Calculated properties

[r2SCAN-D4//ωB97X-D3(BJ)] the product complex of the gas-phase ligand exchange MoO2Br2 + GeH4 → MoH(O)2Br + GeH3Br, singlet (remark: not checked against measurements): enthalpy relative to the separated reactants at 298 K = 56.3 kJ mol⁻¹